At the r²SCAN+U level, CuO2 in Pbca shows a shear modulus of 56 GPa and a Young's modulus of 145 GPa.

According to DFT (r2SCAN), HfSb2 in C2/m has a density of 9.48 g/cm³, an energy above competing phases of 136 meV/atom, a cohesive energy of 4.15 eV/atom and a states at Fermi level of 0.29 per eV per atom.